Computed values

Formula & Space group & Case & Functional & Remark & Result \\
\hline
HfZrTa2Ge2 & I4mm & +1% uniaxial strain along [110] & GGA-PBEsol & - & lowest zone-centre optic mode frequency (negative when imaginary) 97.14 1/cm \\
H$_{6}$IrPbRb & P3m1, #156 & same cell size and shape as CsPbIrH$_{6}$ & r²SCAN & - & lowest zone-centre optic mode frequency (negative when imaginary) 57.61 1/cm; ⟨ε$_{∞}$⟩ 4.336; long-wavelength refractive index n$_{∞}$ averaged over polarisation directions 2.082; n$_{e}$ − n$_{o}$ -0.509 \\
AlAs$_{6}$In$_{5}$ & P3m1, #156 & - & PET-MAD-S 1.6+D3(BJ) (machine-learned potential) & - & lowest zone-centre optic mode frequency (negative when imaginary) 29.22 1/cm \\
CTiY & P4/nmm, #129 & - & HSE & - & theoretical energy gap 0.00 eV \\
K5H4F & R-3m & - & DFT-LDA & - & hole effective mass (harmonic mean over directions) 2.153 m₀ \\
BaSnTe2 & R-3m & on the lattice of SrSnTe2 & HSE & - & theoretical energy gap 1.71 eV \\
Cl$_{6}$MgTlY & P312, #149 & - & vdW-DF2 & - & polycrystalline shear modulus in the Voigt-Reuss-Hill approximation 7.89 GPa; Hill-averaged Young's modulus 20.90 GPa; stiffness matrix element C11 43.26 GPa; stiffness matrix element C12 22.51 GPa; stiffness matrix element C13 14.59 GPa \\
BaIn2SnO6 & R3 & - & BLYP & doubtful: it includes the strain energy of another functional's geometry & heat of formation -1.71 eV per atom \\
In5GaN4As2 & P1 & - & HSE & - & heat of formation 0.03 eV per atom \\
Sr4As2ClBr & P2/m & - & PET-MAD-S 1.6 (machine-learned potential) & - & lowest zone-centre optic mode frequency (negative when imaginary) 42.56 1/cm \\
AgAs$_{2}$Ga$_{3}$Se$_{2}$ & P$\bar{4}$m2, #115 & - & GGA-PBEsol & without LO-TO splitting & highest Γ-point phonon frequency 270 1/cm \\
GeMg$_{3}$N$_{3}$ & R$\bar{3}$, #148 & - & PET-MAD-S 1.6 (machine-learned potential) & - & polycrystalline shear modulus in the Voigt-Reuss-Hill approximation 61.59 GPa; Hill-averaged Young's modulus 135.4 GPa; stiffness matrix element C11 185.1 GPa; stiffness matrix element C12 23.16 GPa; stiffness matrix element C13 4.11 GPa; stiffness matrix element C33 101.0 GPa \\
MgHg4Se2Te3 & I-4m2 & - & GGA-PBEsol & - & polycrystalline shear modulus in the Voigt-Reuss-Hill approximation 12.62 GPa; Hill-averaged Young's modulus 34.53 GPa; stiffness matrix element C11 67.33 GPa; stiffness matrix element C12 26.62 GPa; stiffness matrix element C13 38.27 GPa; stiffness matrix element C33 51.83 GPa \\
AgSi$_{3}$Sr & I4mm, #107 & same cell size and shape as SrAgGe$_{3}$ & r²SCAN & - & mean nearest-neighbour distance 2.778 angstrom; average distance from the Si site to its first coordination shell 2.621 angstrom \\
Ta2Mo3IrAl2 & P4mm & - & GGA-PBEsol & - & stiffness matrix element C33 348.1 GPa; stiffness matrix element C44 74.92 GPa; Hill-averaged Poisson ratio 0.359; polycrystalline longitudinal sound velocity 5.134 km/s; transverse wave speed c$_{T}$ in a polycrystalline solid 2.406 km/s; θ$_{D}$ from the mean sound velocity 323.1 K \\
Co$_{5}$Cr & P$\bar{6}$2m, #189 & - & PBEsol+SOC & doubtful & magnetic moment per atom 0.59 μ_B/atom \\
ILi$_{2}$O$_{6}$Y & R$\bar{3}$, #148 & under 8 GPa pressure & WC & - & theoretical energy gap 3.14 eV \\
AgCu$_{3}$Pt & R3m, #160 & same cell size and shape as NiAgCu$_{3}$ & r²SCAN & - & theoretical energy gap 0.00 eV \\
AlInTa$_{2}$ & I$\bar{4}$m2, #119 & - & GGA-PBEsol & - & orientation-averaged ρλ product 12.75 10⁻¹⁶ Ω m²; ρλ perpendicular to the c-axis 18.70 10⁻¹⁶ Ω m²; c-axis resistivity–mean free path product 7.787 10⁻¹⁶ Ω m²; Hill-averaged Poisson ratio 0.349 \\
AgInMnTe$_{3}$ & P1, #1 & biaxial ε$_{∥}$ = -3%, (100) plane & r²SCAN & - & cell volume per atom 32.3 Å³ per atom \\
AgSbSn & F$\bar{4}$3m, #216 & - & HISS+SOC & - & theoretical energy gap 0.00 eV \\
RhCu & R-3m & - & r²SCAN & - & D(E) averaged from about 0.2 eV below to about 0.2 eV above E$_{F}$ 1.284 states/eV per atom; Fermi velocity averaged over the Fermi surface 3.653 10⁵ m/s; Drude plasma energy ħω_p averaged over directions 7.195 eV; unscreened plasma energy in the basal plane 7.689 eV; ħω_p,c 6.088 eV; orientation-averaged ρλ product 5.032 10⁻¹⁶ Ω m² \\
AgGeSb & P2$_{1}$3, #198 & - & optB88-vdW & doubtful & D(E) averaged from about 0.4 eV below to about 0.4 eV above E$_{F}$ 0.527 states/eV per atom \\
Fr2LuInI6 & Fm-3m & - & r2SCAN+D3(BJ)-ATM & - & ⟨ε$_{∞}$⟩ 4.009; long-wavelength refractive index n$_{∞}$ averaged over polarisation directions 2.002; n$_{e}$ − n$_{o}$ 0.000 \\
BiGe$_{2}$SbSe$_{5}$ & Cm, #8 & uniaxially strained by +1% along [100] & optB86b-vdW & - & theoretical minimum vertical band gap 0.358 eV \\
Ba$_{2}$PbSe$_{4}$Sr & P2/m, #10 & - & GGA-PBEsol & without LO-TO splitting & highest Γ-point phonon frequency 143 1/cm \\
FeMnNi$_{5}$Pt & P4/mmm, #123 & - & GGA-PBEsol & - & cell volume per atom 11.4 Å³ per atom \\
AgAuNb$_{10}$ & C2/m, #12 & - & r²SCAN & - & θ$_{D}$ from the mean sound velocity 299.6 K \\
ZnAl2SeTe3 & P1 & - & GGA-PBEsol & without LO-TO splitting & highest Γ-point phonon frequency 343 1/cm \\
Cd6SeTe5 & P-4m2 & - & GGA-PBEsol & - & hole effective mass (harmonic mean over directions) 0.133 m₀; polycrystalline shear modulus in the Voigt-Reuss-Hill approximation 14.26 GPa; Hill-averaged Young's modulus 38.52 GPa; stiffness matrix element C11 66.64 GPa; stiffness matrix element C12 26.01 GPa \\
IrTa & Pnma, #62 & - & OFR2 & - & theoretical energy gap 0.00 eV \\
AlCuHf & P$\bar{6}$m2, #187 & - & GGA-PBEsol & without LO-TO splitting & highest Γ-point phonon frequency 355 1/cm \\